First-principles data

Compound & System & Method & Remark & Energy relative to the mean of the two neighbouring charge states (positive if this form is never stable) [eV] \\
\hline
amorphous InGaZnO4 of low density (4.75 g/cm³) & O vacancy (charge +1; the missing O was bonded to 2 In and 1 Ga; nearest metals In at 1.8 Å, Ga at 2.0 Å, Zn at 3.0 Å, In at 3.1 Å and Ga at 3.4 Å) & DFT-HSE06 & not checked against measurements; a learned potential made the glass & 0.47 \\